Calculations on CrMnZnS4 (space group No. 74) (at 600 K) with r²SCAN (remark: metallic, and in good metals electrons carry most of the heat; the lattice part leaves out scattering by electrons, so may be too high) yield an intragranular κ_lat along the a axis (grain size 100 nm) of 2.7 W m⁻¹ K⁻¹, a κL along b in a single 100 nm grain of 3.3 W m⁻¹ K⁻¹ and a lattice thermal conductivity along the c axis within a single 100 nm grain of 2.9 W m⁻¹ K⁻¹.
Calculations on ZnCu2SiTe2S2 (space group No. 42) (at 600 K) with r²SCAN yield an intragranular κ_lat along the a axis (grain size 100 nm) of 1.6 W m⁻¹ K⁻¹, a κL along b in a single 100 nm grain of 1.5 W m⁻¹ K⁻¹ and a lattice thermal conductivity along the c axis within a single 100 nm grain of 1.1 W m⁻¹ K⁻¹.
With r²SCAN+rVV10, we obtain for Ta2Sb2S7 (space group No. 44) (at 600 K) an intragranular κ_lat along the a axis (grain size 100 nm) of 2.2 W m⁻¹ K⁻¹, a κL along b in a single 100 nm grain of 0.78 W m⁻¹ K⁻¹ and a lattice thermal conductivity along the c axis within a single 100 nm grain of 0.29 W m⁻¹ K⁻¹.
Calculations on Ga2Ca3P4 (space group No. 15) (at 600 K) with r²SCAN yield an intragranular κ_lat along the a axis (grain size 100 nm) of 0.91 W m⁻¹ K⁻¹, a κL along b in a single 100 nm grain of 1.0 W m⁻¹ K⁻¹ and a lattice thermal conductivity along the c axis within a single 100 nm grain of 0.90 W m⁻¹ K⁻¹.
With r²SCAN+rVV10, we obtain for Ga4MnMgSe8 (space group No. 5) (at 600 K) an intragranular κ_lat along the a axis (grain size 100 nm) of 1.6 W m⁻¹ K⁻¹, a κL along b in a single 100 nm grain of 2.4 W m⁻¹ K⁻¹ and a lattice thermal conductivity along the c axis within a single 100 nm grain of 1.6 W m⁻¹ K⁻¹.
Calculations on Cs2LiVS4 (space group Fddd) (at 300 K) with r²SCAN+rVV10 yield an intragranular κ_lat along the a axis (grain size 100 nm) of 0.82 W m⁻¹ K⁻¹, a κL along b in a single 100 nm grain of 0.34 W m⁻¹ K⁻¹ and a lattice thermal conductivity along the c axis within a single 100 nm grain of 0.34 W m⁻¹ K⁻¹.
Calculations on Ga2S3 (space group No. 109) (at 600 K) with r²SCAN+rVV10 yield an intragranular κ_lat along the a axis (grain size 100 nm) of 1.7 W m⁻¹ K⁻¹, a κL along b in a single 100 nm grain of 1.7 W m⁻¹ K⁻¹ and a lattice thermal conductivity along the c axis within a single 100 nm grain of 1.3 W m⁻¹ K⁻¹.
With r²SCAN+rVV10, we obtain for Gd2BaTe4 (space group No. 62) (at 600 K) an intragranular κ_lat along the a axis (grain size 100 nm) of 0.47 W m⁻¹ K⁻¹, a κL along b in a single 100 nm grain of 1.0 W m⁻¹ K⁻¹ and a lattice thermal conductivity along the c axis within a single 100 nm grain of 0.57 W m⁻¹ K⁻¹.
Calculations on V4CaO9 (space group No. 85) (at 600 K) with r²SCAN+U yield an intragranular κ_lat along the a axis (grain size 100 nm) of 4.2 W m⁻¹ K⁻¹, a κL along b in a single 100 nm grain of 4.2 W m⁻¹ K⁻¹ and a lattice thermal conductivity along the c axis within a single 100 nm grain of 1.9 W m⁻¹ K⁻¹.
Calculations on AlGaMgTe3Se (space group No. 1) (at 600 K) with r²SCAN+rVV10 yield an intragranular κ_lat along the a axis (grain size 100 nm) of 1.5 W m⁻¹ K⁻¹, a κL along b in a single 100 nm grain of 1.5 W m⁻¹ K⁻¹ and a lattice thermal conductivity along the c axis within a single 100 nm grain of 1.9 W m⁻¹ K⁻¹.
With r²SCAN+U, we obtain for pseudobrookite TiFe2O5 (at 300 K) an intragranular κ_lat along the a axis (grain size 100 nm) of 5.7 W m⁻¹ K⁻¹, a κL along b in a single 100 nm grain of 4.5 W m⁻¹ K⁻¹ and a lattice thermal conductivity along the c axis within a single 100 nm grain of 6.0 W m⁻¹ K⁻¹.
Calculations on barylite-1O (Be2BaSi2O7) (at 600 K) with r²SCAN yield an intragranular κ_lat along the a axis (grain size 100 nm) of 2.6 W m⁻¹ K⁻¹, a κL along b in a single 100 nm grain of 2.8 W m⁻¹ K⁻¹ and a lattice thermal conductivity along the c axis within a single 100 nm grain of 2.9 W m⁻¹ K⁻¹.
Calculations on NiGe3P4 (space group I-42m) (at 300 K) with r²SCAN yield an intragranular κ_lat along the a axis (grain size 100 nm) of 17 W m⁻¹ K⁻¹, a κL along b in a single 100 nm grain of 17 W m⁻¹ K⁻¹ and a lattice thermal conductivity along the c axis within a single 100 nm grain of 14 W m⁻¹ K⁻¹.
With r²SCAN+rVV10, we obtain for Zr2TeS3 (space group C2/m) (at 600 K) an intragranular κ_lat along the a axis (grain size 100 nm) of 0.75 W m⁻¹ K⁻¹, a κL along b in a single 100 nm grain of 3.2 W m⁻¹ K⁻¹ and a lattice thermal conductivity along the c axis within a single 100 nm grain of 2.0 W m⁻¹ K⁻¹.
Calculations on AgYBaSe3 (space group No. 63) (at 300 K) with r²SCAN+rVV10 yield an intragranular κ_lat along the a axis (grain size 100 nm) of 2.0 W m⁻¹ K⁻¹, a κL along b in a single 100 nm grain of 0.85 W m⁻¹ K⁻¹ and a lattice thermal conductivity along the c axis within a single 100 nm grain of 1.3 W m⁻¹ K⁻¹.
Calculations on Al2CaSi2O8 (space group No. 165) (at 300 K) with r²SCAN yield an intragranular κ_lat along the a axis (grain size 100 nm) of 8.0 W m⁻¹ K⁻¹, a κL along b in a single 100 nm grain of 8.0 W m⁻¹ K⁻¹ and a lattice thermal conductivity along the c axis within a single 100 nm grain of 4.3 W m⁻¹ K⁻¹.